First-principles data

PBE0-D3(BJ)/SMD//B3LYP-D4 predicts that the aqueous cleavage of the Sn-O bond of Sn(OH)3-OGa(OH)2(H2O) (a cluster model of an oxide of In, Ga, Zn or Sn, such as IGZO or ITO) by H3PO4 (3 further explicit waters, etchant at 1 mol/L, a path on which the metal first binds the new group) (remark: this method missed its lab check; in ωB97M-V/SMD it lies below a neighboring minimum, so is no barrier from that side; includes the metal's uptake of water; the metal may hold too few waters; forms with a further bridge, which can be much lower, were left out) has a G_rel of the 4th TS (Sn–O bond-breaking step, 25 °C, separated reactants as reference) of -44.1 kJ mol⁻¹.